C$_6$H$_{12}$N$_2$S$_2$ (P2$_1$/c) by r²SCAN+rVV10 shifted to the HSE06 gap -> refractive index at 589 nm (along b) 1.74, refractive index at 589 nm (at 19° from c) 1.80, refractive index at 589 nm (at 14° from a) 1.87
BaIn$_4$Sn$_2$ (Cmmm) by r2SCAN -> permittivity at 633 nm (ε1) -15, permittivity at 633 nm (ε2) 27
EuLu$_2$S$_3$ (P$\bar{3}$m1) by r2SCAN -> nearest neighbours (Lu–S) 2.70 Å, nearest neighbours (Eu–S) 2.88 Å
Zr$_4$FeGa (P4/mcc) by r2SCAN -> states at the Fermi level 0.81 per eV per atom